- zinc-blende CdS in F-43m, Y on Cd's site: DD-RSH-CAM Y–S nearest-neighbour bond length for charge +1 2.58 Å, displacement of Y from the lattice site in charge state +1 0.04 Å
- Y on Mo's site beside a vacancy of S in free-standing monolayer 2H-MoS2: HSE06 (remark: such sites, shapes and spins missed their lab check) d(Y–S) to the nearest neighbour at q = +1 2.56 Å, Bader charge of the Y atom in charge state +1 1.81 e, d(Y–S) to the nearest neighbour at q = 0 2.59 Å, Bader charge of the Y atom in charge state 0 1.78 e, d(Y–S) to the nearest neighbour at q = -1 2.58 Å, Bader charge of the Y atom in charge state -1 1.77 e